With mBEEF, we obtain for Sn<sub>2</sub>Se<sub>3</sub> (tin sesquiselenide) [P-3m1, no. 164] (remark: doubtful: it includes the strain energy of another functional's geometry) a formation energy of -0.3 eV/atom. With PBEsol, we obtain for Mg4S2SeTe [I-42m] a volume of 26 Å³/atom. With SevenNet-0 (machine-learned potential), we obtain for ordered SrBr<sub>0.75</sub>Cl<sub>1.25</sub> [Pm, no. 6] ([100], [010] shear strain component = +3.6%) an energy relative to the unstrained cell of 1.095 meV/atom and a shear stress of 0.294 GPa. With r2SCAN, we obtain for GaLi<sub>2</sub>BSe<sub>4</sub> [I-4, no. 82] (using the Li<sub>2</sub>GaBS<sub>4</sub> cell parameters) a static dielectric constant of 8. With AK13, we obtain for Ba<sub>3</sub>Sb<sub>2</sub>O<sub>8</sub> [R-3m, no. 166] ((0001) in-plane biaxial strain of -1.2%) a calculated band gap of 4.3 eV. Calculations on SnCdAgCuS<sub>4</sub> [I-4, no. 82] with mBJ yield a mean electron effective mass of 0.19 m_e. With r2SCAN, we obtain for InPd<sub>2</sub>Au<sub>2</sub> [C2/m, no. 12] (using the Au<sub>2</sub>Cu<sub>2</sub>In cell parameters) a phonon-limited resistivity at 300 K of 4 μΩ cm. With Tersoff (force field), we obtain for Ge<sub>2</sub>Si [P3m1, no. 156] ((0001) in-plane biaxial strain of -0.75%) an energy relative to the unstrained cell of 1.517 meV/atom and a mean in-plane stress, positive in tension of -1.506 GPa. Calculations on Mo<sub>2</sub>InKO<sub>8</sub> [P-3m1, no. 164] with HSE06 yield a density of 3.598 g/cm³, a mean distance to the nearest neighbour of 1.874 Å, a lattice constant a of 5.840 Å, a lattice constant c of 7.404 Å and a mean distance from the K site to its 20 nearest neighbours of 3.417 Å. With HSE06, we obtain for ordered CuGaSe<sub>1.5</sub>Te<sub>0.5</sub> [C2, no. 5] a lowest optical phonon at the zone centre (negative if imaginary) of 61.49 cm⁻¹. Calculations on ordered Ge<sub>0.25</sub>Si<sub>0.75</sub> [R-3, no. 148] ((0001) in-plane biaxial strain of +0.5%) with PBEsol yield a density of states within about 0.2 eV of the Fermi level of 0.144 states/eV per atom, an energy relative to the unstrained cell of 0.513 meV/atom and a mean in-plane stress, positive in tension of 0.868 GPa. With r2SCAN, we obtain for LiYF4 [P4/mmm] a calculated band gap of 7.7 eV. In experiments on LiYF4 (I41/a), the band gap is 10.48 eV. Calculations on MgSnN<sub>2</sub> (magnesium tin nitride) [P3m1, no. 156] with r2SCAN yield a shear modulus (Hill average) of 63.48 GPa, a Young's modulus (Hill average) of 163.5 GPa, an elastic constant C11 of 233.2 GPa, an elastic constant C12 of 96.55 GPa, an elastic constant C13 of 73.02 GPa and an elastic constant C33 of 210.6 GPa. With r2SCAN, we obtain for ordered Sn<sub>0.5</sub>Si<sub>0.5</sub>S<sub>2</sub> [I-4, no. 82] a hole mass (harmonic mean over directions) of 0.909 m_e. Calculations on FeLa<sub>2</sub>KO<sub>6</sub> [R-3, no. 148] with r2SCAN yield a lowest optical phonon at the zone centre (negative if imaginary) of 123.0 cm⁻¹. Calculations on Zr<sub>3</sub>Zn [Pmmn, no. 59] with PBEsol yield a density of states within about 0.2 eV of the Fermi level of 0.962 states/eV per atom. Calculations on CdLiNaO<sub>2</sub> [C2/m, no. 12] with r2SCAN yield a formation energy of -1.5 eV/atom. Calculations on ordered Rb<sub>2</sub>S<sub>0.5</sub>Se<sub>0.5</sub> [R-3m, no. 166] with LDA yield a mean electron effective mass of 0.30 m_e. Calculations on SrNbNO2 [Ima2] with HSE06 yield a formation energy of -2.4 eV/atom. With HSE06, we obtain for NbGaMg<sub>4</sub>O<sub>8</sub> [F-43m, no. 216] a calculated band gap of 5.1 eV. With PBEsol, we obtain for AlGa<sub>6</sub>Sb<sub>7</sub> [I-4m2, no. 119] a shear modulus (Hill average) of 31.02 GPa, a Young's modulus (Hill average) of 77.61 GPa, an elastic constant C11 of 98.57 GPa, an elastic constant C12 of 19.51 GPa and an elastic constant C13 of 37.51 GPa. Calculations on Ga<sub>2</sub>ZnSiAs<sub>4</sub> [I-42m, no. 121] ((100) in-plane biaxial strain of +1%) with PET-OMAD-S (machine-learned potential) yield a volume of 22 Å³/atom. Calculations on NbWSi<sub>2</sub> [P4mm, no. 99] with PBEsol yield an elastic Debye temperature of 493.3 K. Calculations on B2 RuV [Pm-3m, no. 221] ((110) in-plane biaxial strain of +3%) with rev-vdW-DF2 yield a density of states within about 0.2 eV of the Fermi level of 1.844 states/eV per atom, a mean Fermi velocity of 2.742 10⁵ m/s, an energy relative to the unstrained cell of 26.03 meV/atom and a mean in-plane stress, positive in tension of 9.471 GPa.